DFT results

* diamond cubic elemental silicon, C interstitial defect neighboring a H interstitial defect, charge 0, spin 1/2, about C1 symmetry, nucleus: Si with 4 Si at 2.37 to 2.44 Å, 3.34 Å from the atom with the most spin: hybrid DFT (HSE06) net unpaired spin inside the atomic Voronoi polyhedron 0.040 electrons, integrated s spin density inside the atomic PAW sphere 0.006 electrons, p-orbital spin population in the atom's PAW sphere -0.003 electrons, d contribution to the site's PAW-sphere spin magnetisation 0.006 electrons
* 4H-carborundum, substitutional Ge impurity at the Si site neighboring a missing C atom, 4H polytype, charge -1, spin 1/2, on the hexagonal site of C and the hexagonal site of Si, about C1 symmetry, nucleus: Si with 3 C at 1.89 to 2.00 Å and 1 Si at 2.56 Å, 3.07 Å from the atom with the most spin: hybrid DFT (HSE06) net unpaired spin inside the atomic Voronoi polyhedron 0.072 electrons, integrated s spin density inside the atomic PAW sphere 0.005 electrons, p-orbital spin population in the atom's PAW sphere 0.010 electrons, d contribution to the site's PAW-sphere spin magnetisation 0.009 electrons